fluorine-terminated silicon (100) in the 2×1 reconstruction (one F at each end of every dimer), one impact of a neutral 5 eV Cl atom, incident along the normal, on a line that passes 1.31 Å from Si 2.5 Å below the top and 0.63 Å from Si 3.9 Å below the top, slab at 0 K, depths below the host's highest atom, negative above it; r²SCAN molecular dynamics (remark: the total energy wasn't well conserved; one trajectory, not a mean); PE gain (t = 292.5 fs) 1.70 eV
clean Pt(111), one impact of a neutral 14.3 eV Xe atom, incident axis tilted 45° from the surface normal, two top-layer Pt atoms 1.09 and 1.00 Å off axis, slab T = 0 K, depth from the top host atom (+ below, − above); r²SCAN molecular dynamics (remark: one trajectory, not a mean); PE gain (t = 317.7 fs) 2.24 eV